bare Ru(0001), surface Ru atom (bonded to 9 Ru, and to S of the adsorbate; level with the adsorbate-free surface's top heavy atom; one of 2 alike) beside reacted HexSH (split into C6H13S (on Ru) and H (on Ru)), coverage 0.99 per nm²; r²SCAN on r²SCAN+rVV10 geometries (remark: other products may be lower); Q<sub>Bader</sub> of Ru (ground state) 0.04 e; atoms-in-molecules (AIM) charge on Ru with the core vacancy present and its charge counted -0.25 e